First-principles data

formula; symmetry; system; method; remark; result
AgCuNi8La4Sb6; I-42m, No. 121; -; DFT-r2SCAN; -; mean density of states in a window of roughly ±0.4 eV centred on EF 0.527 states/eV per atom
Al2Cu6CoRh3; Cm, No. 8; -; DFT-PBEsol; -; "mean density of states in a window of roughly ±0.4 eV centred on EF 0.637 states/eV per atom; spin polarization around the Fermi energy -30.82 %; largest single-site spin moment (m_max) 1.746 Bohr magnetons"
ordered Zn0.25Hg0.75P2; C2/m, No. 12; -; rev-vdW-DF2; -; mean density of states in a window of roughly ±0.4 eV centred on EF 0.186 states/eV per atom
NiSi2P3; Cm; Cm order; BEEF-vdW; -; "mean density of states in a window of roughly ±0.4 eV centred on EF 0.322 states/eV per atom; energy relative to the Imm2 ordering 53.24 meV/atom"
Sr3Rh7Cu2; R-3m; -; DFT-r2SCAN; -; mean density of states in a window of roughly ±0.4 eV centred on EF 1.066 states/eV per atom
In3S4; Fd-3m, No. 227; biaxially strained by -1% in the (001) plane; DFT-r2SCAN; -; "mean density of states in a window of roughly ±0.4 eV centred on EF 0.327 states/eV per atom; mean in-plane stress (negative in compression) -0.541 GPa"
RhSn2; Cmce; -1% uniaxial strain along [100]; DFT-PBEsol; doubtful: the average over energy may be far from the value at the Fermi level itself, and can even change the other way; mean density of states in a window of roughly ±0.4 eV centred on EF 0.384 states/eV per atom
C10H4As2S2; P2_1/c, No. 14; -; r2SCAN+D3(BJ); -; mean density of states in a window of roughly ±0.4 eV centred on EF 0.100 states/eV per atom
Ga3CrMn2; P4/mmm, No. 123; -; DFT-r2SCAN; not the ground state; "mean density of states in a window of roughly ±0.4 eV centred on EF 0.499 states/eV per atom; spin polarization around the Fermi energy 7.96 %; largest single-site spin moment (m_max) 3.536 Bohr magnetons"
Sn3V2Se10; P-3m1, No. 164; P = 4 GPa; HSE06+D3(BJ); -; "mean density of states in a window of roughly ±0.4 eV centred on EF 0.212 states/eV per atom; spin polarization around the Fermi energy 85.88 %; largest single-site spin moment (m_max) 1.368 Bohr magnetons"
PdRu3Sc4; P4/mmm, No. 123; -; DFT-HSE06; -; mean density of states in a window of roughly ±0.4 eV centred on EF 0.378 states/eV per atom
Ni3PO7; R3m, No. 160; -; DFT-r2SCAN; "not the ground state; doubtful"; mean density of states in a window of roughly ±0.4 eV centred on EF 0.556 states/eV per atom
Ni4FeV; Cmmm, No. 65; -; DFT-PBEsol; doubtful; "mean density of states in a window of roughly ±0.4 eV centred on EF 1.084 states/eV per atom; arithmetic mean of the Voigt and Reuss shear moduli 107.3 GPa; Young's modulus (Voigt–Reuss–Hill average) 277.4 GPa; frequency of the highest optical mode at Γ in the computed cell 302.1 cm⁻¹; largest single-site spin moment (m_max) 1.752 Bohr magnetons; Poisson's ratio νH in the Hill approximation 0.293"
Sn5Mg2S5Se2; R3m, No. 160; -; DFT-r2SCAN; -; mean density of states in a window of roughly ±0.4 eV centred on EF 0.053 states/eV per atom
MnRuZnGa; F-43m; spins up-up-down-down; DFT-PBEsol; -; "mean density of states in a window of roughly ±0.4 eV centred on EF 0.740 states/eV per atom; largest single-site spin moment (m_max) 2.791 Bohr magnetons; relative total energy (ferromagnetic start = 0) 209.6 meV per Mn atom"
HfTi4N; C2/c; -; mBEEF; -; mean density of states in a window of roughly ±0.4 eV centred on EF 0.858 states/eV per atom
Sc4ZrS; C2/c; at 0.5 GPa; DFT-PBEsol; -; mean density of states in a window of roughly ±0.4 eV centred on EF 1.029 states/eV per atom
Al6Ru5Pt; Cmmm, No. 65; keeping the PtNi5Al6 lattice; DFT-PBEsol; -; mean density of states in a window of roughly ±0.4 eV centred on EF 0.510 states/eV per atom
Co7Al2Ru3; P3m1, No. 156; -; DFT-r2SCAN; -; "mean density of states in a window of roughly ±0.4 eV centred on EF 0.903 states/eV per atom; spin polarization around the Fermi energy -30.96 %; largest single-site spin moment (m_max) 1.913 Bohr magnetons"
MoTaSi2C4; P3m1, No. 156; P3m1 ordering, 10% unlike pairs; revTPSS; -; mean density of states in a window of roughly ±0.4 eV centred on EF 0.373 states/eV per atom
HgIn4Te3; Pmmm, No. 47; -; OFR2; -; mean density of states in a window of roughly ±0.4 eV centred on EF 0.423 states/eV per atom
Ru2BC; P-6m2, No. 187; -; DFT-PBEsol; doubtful: the average over energy may be far from the value at the Fermi level itself, and can even change the other way; mean density of states in a window of roughly ±0.4 eV centred on EF 0.386 states/eV per atom
PdNi3PtZr; Cm, No. 8; Cm ordering, 42% unlike pairs; DFT-PBEsol; -; "mean density of states in a window of roughly ±0.4 eV centred on EF 1.060 states/eV per atom; energy relative to the R3m ordering -5.444 meV/atom"
MoNbC2; P-6, No. 174; -; HSEsol; doubtful: the average over energy may be far from the value at the Fermi level itself, and can even change the other way; mean density of states in a window of roughly ±0.4 eV centred on EF 0.463 states/eV per atom